Within PBEsol ΔSCF on r2SCAN+rVV10 geometries, a C atom (bonded to H, 2 C and Mg; C-C 1.37 to 1.45 Å, C-Mg 2.52 Å; one of 2 alike) of intact adsorbed MgCp2 on clean (100) surface of germanium with p(2×2) ordering of buckled dimers (θ = 0.78 nm⁻²) (remark: its lab check passed, but had no case like this; partly dissociated, with a bond stretched by over 18%; less sure, as electrons probably drifted into a level that the hole pulls down) is found to have a C 1s binding energy (referenced to the vacuum level of the adsorbate-free surface, calibrated to one measured line) of 289.18 eV.
Within CCSD(T)//ωB97X-D3(BJ), gaseous Zr(NMe2)2 (name: bis(dimethylamido)zirconium) (remark: not checked against measurements) is found to have a vertical detachment energy of the anion of 0.64 eV.